First-principles data

Task: estimate the r²SCAN result for Ba2VS3F2 [Pnma] (at 600 K).
Answer: a-axis lattice thermal conductivity 1.5 W/m-K, lattice thermal conductivity along the b axis 1.2 W/m-K and c-axis lattice thermal conductivity 0.98 W/m-K

Q: What does r2SCAN+rVV10 give for Nb3Te4 [P63/m, no. 176] (temperature: 600 K) (remark: metallic, and in good metals electrons carry most of the heat; by r2SCAN, their part is 1.6 W/(m K) at 300 K; the lattice part leaves out scattering by electrons, so may be too high)?
A: The lattice heat conductivity is 1.6 W/m-K, the isotopically pure lattice thermal conductivity is 1.6 W/m-K, the lattice thermal conductivity at a grain size of 100 nm is 1.2 W/m-K, the phonon thermal diffusivity is 1.0 mm²/s, the C_V per unit volume is 1.57 MJ/(m³ K) and the heat-capacity-weighted anharmonic linewidth-to-frequency ratio in percent is 2.9.

Q: What does r²SCAN give for 24R-SiC (temperature: 600 K)?
A: The lattice heat conductivity is 140 W/m-K, the isotopically pure lattice thermal conductivity is 150 W/m-K, the lattice thermal conductivity at a grain size of 100 nm is 61 W/m-K, the phonon thermal diffusivity is 42 mm²/s, the C_V per unit volume is 3.33 MJ/(m³ K) and the heat-capacity-weighted anharmonic linewidth-to-frequency ratio in percent is 0.38.

Task: estimate the r2SCAN+rVV10 result for Na3Y2ScSe6 [C2/m] (at 300 K).
Answer: lattice heat conductivity 3.4 W/m-K, isotopically pure lattice thermal conductivity 3.5 W/m-K, lattice thermal conductivity at a grain size of 100 nm 2.7 W/m-K, phonon thermal diffusivity 2.1 mm²/s, C_V per unit volume 1.63 MJ/(m³ K) and heat-capacity-weighted anharmonic linewidth-to-frequency ratio in percent 1.6

Q: What does r²SCAN give for Sc4In2O9 [P-3c1, no. 165] (temperature: 300 K)?
A: The a-axis lattice thermal conductivity is 9.5 W/m-K, the lattice thermal conductivity along the b axis is 9.5 W/m-K and the c-axis lattice thermal conductivity is 10 W/m-K.

Task: estimate the r2SCAN+U result for GdV(PO4)2 [C2, no. 5] (temperature: 600 K).
Answer: a-axis lattice thermal conductivity 1.7 W/m-K, lattice thermal conductivity along the b axis 2.3 W/m-K and c-axis lattice thermal conductivity 1.9 W/m-K

Q: What does r²SCAN give for BaGa2SiS6 [P1, no. 1] (temperature: 300 K)?
A: The a-axis lattice thermal conductivity is 1.1 W/m-K, the lattice thermal conductivity along the b axis is 1.1 W/m-K and the c-axis lattice thermal conductivity is 1.0 W/m-K.

Task: estimate the r2SCAN+rVV10 result for Ca3Sb2 [P-3m1] (at 300 K).
Answer: lattice heat conductivity 2.1 W/m-K, isotopically pure lattice thermal conductivity 2.1 W/m-K, lattice thermal conductivity at a grain size of 100 nm 1.5 W/m-K, phonon thermal diffusivity 1.8 mm²/s, C_V per unit volume 1.19 MJ/(m³ K) and heat-capacity-weighted anharmonic linewidth-to-frequency ratio in percent 3.7

Task: estimate the r²SCAN result for BaH2SiP4O14 [P-1, no. 2] (temperature: 300 K).
Answer: lattice heat conductivity 2.7 W/m-K, isotopically pure lattice thermal conductivity 2.7 W/m-K, lattice thermal conductivity at a grain size of 100 nm 2.3 W/m-K, phonon thermal diffusivity 1.3 mm²/s, C_V per unit volume 2.03 MJ/(m³ K) and heat-capacity-weighted anharmonic linewidth-to-frequency ratio in percent 2.4

Q: What does r2SCAN+U give for CoTeO4 [P21/c, no. 14] (temperature: 300 K)?
A: The a-axis lattice thermal conductivity is 13 W/m-K, the lattice thermal conductivity along the b axis is 15 W/m-K and the c-axis lattice thermal conductivity is 20 W/m-K.

Task: estimate the r²SCAN result for InRh5S8 [F-43m] (at 600 K).
Answer: lattice heat conductivity 2.1 W/m-K, isotopically pure lattice thermal conductivity 2.1 W/m-K, lattice thermal conductivity at a grain size of 100 nm 1.7 W/m-K, phonon thermal diffusivity 0.94 mm²/s, C_V per unit volume 2.22 MJ/(m³ K) and heat-capacity-weighted anharmonic linewidth-to-frequency ratio in percent 2.2

Q: What does r²SCAN give for hexagonal perovskite Ba3ZnRu2O9 (temperature: 300 K)?
A: The lattice heat conductivity is 3.0 W/m-K, the isotopically pure lattice thermal conductivity is 3.0 W/m-K, the lattice thermal conductivity at a grain size of 100 nm is 2.4 W/m-K, the phonon thermal diffusivity is 1.2 mm²/s, the C_V per unit volume is 2.49 MJ/(m³ K) and the heat-capacity-weighted anharmonic linewidth-to-frequency ratio in percent is 2.3.